Q: What does rev-vdW-DF2 give for AlCuTe₂ in Pm, monoclinic?
A: The hole mass (harmonic mean over directions) is 0.299 m_e, the shear modulus (Hill average) is 9.93 GPa, the Young's modulus (Hill average) is 26.16 GPa and the Poisson's ratio (Hill average) is 0.317.

Task: estimate the r2SCAN+D3(BJ)-ATM result for C₁₀H₁₀Cl₂ZnN₆O₂ in P-1, triclinic.
Answer: hole mass (harmonic mean over directions) 1.645 m_e